| Crystal | Space group | Functional | Calculated band gap [eV] |
|---|---|---|---|
| Lu2NbVO8 | C2 | HSE | 4.20 |